Q: What does r2SCAN give for Sn2GeTe4 in P-1?
A: The electronic DOS in a window of about ±0.4 eV centered on the Fermi energy is 0.368 states/eV per atom.

Task: estimate the r2SCAN result for neutral platinum on the indium site (Pt(In)) in Pt6CuIn in P4/mmm, No. 123 (32 atoms per supercell) (remark: doubtful: the average over energy may be far from the value at the Fermi level itself, and can even change the other way).
Answer: electronic DOS in a window of about ±0.4 eV centered on the Fermi energy 0.839 states/eV per atom